DFT results

At the r2SCAN level, Al<sub>2</sub>Pd [I4/mmm] shows a principal component of the electric field gradient at the palladium site of -4.27 ×10²¹ V/m², an asymmetry parameter of the electric field gradient at Pd of 0.00, a Pd quadrupolar coupling magnitude of 68.1 MHz, a highest nuclear quadrupole resonance frequency of palladium of 20.4 MHz, a principal component of the electric field gradient at the aluminum site of -1.62 ×10²¹ V/m² and an asymmetry parameter of the electric field gradient at Al of 0.00.
At the HSE06 level, CuPbTl<sub>2</sub>F<sub>6</sub> [P-1] shows a theoretical electronic band gap of 4.10 eV.
According to r2SCAN, IrPtO<sub>4</sub> [Cmmm] has a ⟨q<sub>Bader</sub>⟩(Pt) of 1.71 e, a ⟨q<sub>Bader</sub>⟩(Ir) of 1.89 e and a ⟨q<sub>Bader</sub>⟩(O) of -0.90 e.
At the r2SCAN level, Cr<sub>3</sub>CsSe<sub>3</sub> [P6<sub>3</sub>/m] shows an average QTAIM atomic volume of Cs of 38.7 Å³, an average QTAIM atomic volume of Cr of 13.5 Å³ and an average QTAIM atomic volume of Se of 34.6 Å³.
At the r²SCAN+U level, Ni<sub>3</sub>Ag<sub>4</sub>Sb<sub>2</sub>O<sub>10</sub> [C2/m] shows a band-gap shift per unit pressure of 12.1 meV/GPa, a theoretical change in band gap per unit volumetric strain of -1.47 eV, a theoretical hydrostatic deformation potential of the lowest direct gap (dE/d ln V) of -1.47 eV, a logarithmic volume derivative of the magnetic moment of 0.01 and a bulk modulus (K) of 122 GPa.
At the r²SCAN+rVV10 level, C<sub>11</sub>H<sub>19</sub>ClNNbOSi [P-1] shows a second-order elastic constant C<sub>24</sub> of 0.1 GPa, a second-order elastic constant C<sub>25</sub> of -0.7 GPa, a second-order elastic constant C<sub>26</sub> of 1.3 GPa, a second-order elastic constant C<sub>34</sub> of 1.3 GPa, a second-order elastic constant C<sub>35</sub> of -0.1 GPa and a second-order elastic constant C<sub>36</sub> of 0.1 GPa.
At the r2SCAN level, RhCu6Zn [P-6m2] shows an ε<sub>1</sub> at 633 nm of -14 and an imaginary part of the dielectric function at 633 nm of 19.
At the HSE06 level, Ca<sub>4</sub>Ag<sub>3</sub>RbF<sub>12</sub> [Im-3] shows a theoretical electronic band gap of 4.40 eV.
At the r2SCAN level, V2CuAu [P4mm] shows a small-sphere absorption in water over the 400–700 nm range of 9.9 μm²/μm³ and a small-sphere absorption in water over the 700–1350 nm range of 2.8 μm²/μm³.
According to r²SCAN+U, CsTi3Si2O(PO4)6 [C2/c] has a principal component of the electric field gradient at the cesium site of -4.31 ×10²¹ V/m², an asymmetry parameter of the electric field gradient at Cs of 0.08, a Cs quadrupolar coupling magnitude of 0.357 MHz, a highest nuclear quadrupole resonance frequency of cesium of 0.076 MHz, a principal component of the electric field gradient at the silicon site of 0.114 ×10²¹ V/m² and an asymmetry parameter of the electric field gradient at Si of 0.04.
According to r²SCAN+rVV10, ScNaRbCl<sub>5</sub> [C2/c] has an energy above hull (E<sub>hull</sub>) of 58 meV per atom, a cohesive energy of 3.95 eV per atom and a density ρ of 2.42 g/cc.
According to r2SCAN, PdRh<sub>2</sub>Ru [R-3m] has an ε<sub>2</sub>^inter(0.5 eV) of 174, an ε<sub>2</sub>^inter(0.75 eV) of 134, an ε<sub>2</sub>^inter(1 eV) of 112, an ε<sub>2</sub>^inter(1.25 eV) of 70, an ε<sub>2</sub>^inter(1.5 eV) of 48 and an ε<sub>2</sub>^inter(2 eV) of 29.
At the r2SCAN level, BiPd<sub>4</sub>La<sub>2</sub>Sb<sub>3</sub> [P-4m2] shows a Pd–Sb nearest-neighbor distance of 2.59 Å, a Pd–Bi nearest-neighbor distance of 2.74 Å and a La–Pd nearest-neighbor distance of 3.42 Å.
At the r2SCAN level, TaFe6Al5 [P2/m] shows a density of electronic states at ε<sub>F</sub> of 0.51 per eV per atom.
At the r2SCAN level, MgTeF<sub>6</sub> [R-3] shows a formation energy per atom of -2.73 eV per atom.
According to r²SCAN+rVV10, SiTe<sub>3</sub> [Pnma] (remark: elastically unstable) has a density ρ of 5.12 g/cc.
According to r²SCAN+rVV10, Y4SiPTe2 [P2/m] has a resistivity–mean free path product along the worst axis of 37.4 ×10⁻¹⁶ Ω m².
According to r2SCAN, Hf3Ir2Zn [Cmmm] has a reflectivity (450 nm) of 40 %, a reflectivity (550 nm) of 53 %, a reflectivity (633 nm) of 56 % and a reflectivity (650 nm) of 56 %.
At the r2SCAN level, AgGeSbO<sub>5</sub> [C2/c] shows a principal component of the electric field gradient at the antimony site of -7.52 ×10²¹ V/m², an asymmetry parameter of the electric field gradient at Sb of 0.98, a Sb quadrupolar coupling magnitude of 98.7 MHz and a highest nuclear quadrupole resonance frequency of antimony of 26.2 MHz.
According to r2SCAN, Au<sub>2</sub>Mg<sub>3</sub> [P-3m1] has a partial DOS of Au 5d states at E<sub>F</sub> per eV and Au atom of 0.034.
According to r2SCAN, Sn<sub>2</sub>CuLi<sub>2</sub> [I4<sub>1</sub>/amd] has a principal component of the electric field gradient at the lithium site of 0.05 ×10²¹ V/m², an asymmetry parameter of the electric field gradient at Li of 0.68, a Li quadrupolar coupling magnitude of 0.046 MHz, a highest nuclear quadrupole resonance frequency of lithium of 0.025 MHz, a principal component of the electric field gradient at the copper site of -0.33 ×10²¹ V/m² and an asymmetry parameter of the electric field gradient at Cu of 0.00.
According to HSE06, Cu3Co3Te2O16 [P1] has a maximum absolute site-projected moment within Cu spheres of 1.06 μB, a maximum absolute site-projected moment within Co spheres of 0.91 μB and a maximum absolute site-projected moment within O spheres of 0.33 μB.
According to r2SCAN, In<sub>3</sub>TaTi<sub>4</sub> [I4/mmm] has a partial DOS of Ti 3d states at E<sub>F</sub> per eV and Ti atom of 0.69, a partial DOS of Ta 5d states at E<sub>F</sub> per eV and Ta atom of 0.22, a partial DOS of In 5s states at E<sub>F</sub> per eV and In atom of 0.003 and a partial DOS of In 5p states at E<sub>F</sub> per eV and In atom of 0.071.
At the r2SCAN level, Bi2WO6 [Aea2] shows an electron effective mass along the c axis of 0.76 mₑ, a conduction-band effective mass along a of 2.3 mₑ and an electron effective mass m<sub>e</sub>* along the b direction of 24 mₑ.
At the r²SCAN+rVV10 level, SnAg<sub>3</sub>Se<sub>2</sub>S<sub>2</sub> [C2] shows a reflectivity (450 nm) of 17 %, a reflectivity (550 nm) of 21 %, a reflectivity (633 nm) of 20 % and a reflectivity (650 nm) of 18 %.
At the r2SCAN level, Mo2CoRh [Pmmm] shows a smallest molybdenum–molybdenum separation d<sub>min</sub> of 2.58 Å, a Mo–Co nearest-neighbor distance of 2.66 Å and a Co–Rh nearest-neighbor distance of 2.69 Å.
According to r2SCAN, ScNi2Ge [P63/mmc] has a wavelength of the reflectance dip of 390 nm and a R at the reflectance dip of 39 %.
At the r2SCAN level, PdSrO<sub>3</sub> [R-3c] shows a m<sub>n</sub>* parallel to the (001) plane of 1.4 mₑ and an electron effective mass along the c axis of 2.1 mₑ.
At the r2SCAN level, Hf<sub>3</sub>Mn<sub>2</sub>S<sub>8</sub> [C2/m] shows a G of 29.2 GPa, an E-modulus of 75.5 GPa, a negative ratio of transverse to axial strain of 0.29, a density ρ of 5.37 g/cc, a bulk modulus (K) of 56.4 GPa and an elastic anisotropy index Aᵁ of 1.3.
At the r2SCAN level, BiSn<sub>2</sub>In<sub>9</sub> [P4/mmm] shows a number of 5s electrons per indium atom in filled states of 1.4, an E<sub>F</sub>-referenced center of mass of the occupied In 5s partial DOS of -4.38 eV, a number of 5p electrons per indium atom in filled states of 1.6, an E<sub>F</sub>-referenced center of mass of the occupied In 5p partial DOS of -3.73 eV, a number of 5s electrons per tin atom in filled states of 1.6 and an E<sub>F</sub>-referenced center of mass of the occupied Sn 5s partial DOS of -6.45 eV.
According to HSE06, Cu<sub>2</sub>SrS<sub>2</sub> [I4/mmm] has a theoretical electronic band gap of 2.13 eV.
At the r²SCAN+rVV10 level, PaHICl [R3m] shows a wavelength of the reflectance dip of 590 nm and a R at the reflectance dip of 8 %.